Computed values

When Nb5Ge (Cmmm) is calculated with TPSS, the N(E) within ~0.2 eV of EF is 0.834 states/eV per atom.
We ran LDA (VWN) on Ti4AuGaC2 (P-6m2, #187) (remark: doubtful: the average over energy may be far from the value at the Fermi level itself, and can even change the other way) and found that its N(E) within ~0.2 eV of EF is 0.653 states/eV per atom.
We ran r²SCAN on AgAuCuSbSe4 (P222) (on the lattice of AgAuCuSbTe4) and found that its N(E) within ~0.2 eV of EF is 0.764 states/eV per atom.
We ran rSCAN on TaNbWSi6 (Fmm2, #42) and found that its N(E) within ~0.2 eV of EF is 0.247 states/eV per atom.
When NbTiSi (I4/mmm, #139) (lattice fixed to that of HfTiSi) is calculated with HSE06, the N(E) within ~0.2 eV of EF is 0.529 states/eV per atom.
When Sc2SbBi (P6_3/mmc, #194) (under an applied pressure of 4 GPa) is calculated with HSE06, the N(E) within ~0.2 eV of EF is 0.147 states/eV per atom.
When HfTaC2 (R-3m, #166) is calculated with rev-vdW-DF2, the N(E) within ~0.2 eV of EF is 0.277 states/eV per atom and the average Fermi velocity is 7.492 10⁵ m/s.
We ran TM on FeGa2Te4 (P-42m, #111) (remark: not the ground state) and found that its N(E) within ~0.2 eV of EF is 0.121 states/eV per atom, its spin polarization P close to the Fermi level is 17.44 % and its largest atomic spin magnetic moment is 3.204 μ_B.
We ran SOGGA on MoRhCu4 (F-43m, #216) and found that its N(E) within ~0.2 eV of EF is 0.785 states/eV per atom.
When MgZn8 (I4/mmm, #139) is calculated with HSE06, the N(E) within ~0.2 eV of EF is 0.258 states/eV per atom.
When CaIrSn (P4/nmm, #129) (under an applied pressure of 6 GPa) is calculated with PBEsol, the N(E) within ~0.2 eV of EF is 0.468 states/eV per atom.
When Zn4S2SeTe (C2/m, #12) is calculated with r²SCAN, the N(E) within ~0.2 eV of EF is 0.115 states/eV per atom.
We ran MVS on Sr2FeCuO6 (R-3, #148) (lattice fixed to that of Sr2FeAuO6) and found that its N(E) within ~0.2 eV of EF is 0.464 states/eV per atom, its spin polarization P close to the Fermi level is -93.12 % and its largest atomic spin magnetic moment is 2.881 μ_B.
When L10 PdCd is calculated with LDA (VWN), the N(E) within ~0.2 eV of EF is 0.265 states/eV per atom, the average Fermi velocity is 10.41 10⁵ m/s, the ħω_p (directional average) is 6.962 eV, the free-carrier plasma energy in the ab plane is 6.111 eV, the ħω_p,c is 8.410 eV and the ⟨ρλ⟩ (orientational average) is 11.78 10⁻¹⁶ Ω m².
When SrNiAuCd (R3m, #160) is calculated with LDA, the N(E) within ~0.2 eV of EF is 0.492 states/eV per atom and the average Fermi velocity is 5.326 10⁵ m/s.
When PtSbSe (Pmn2_1, #31) is calculated with BEEF-vdW, the N(E) within ~0.2 eV of EF is 0.508 states/eV per atom.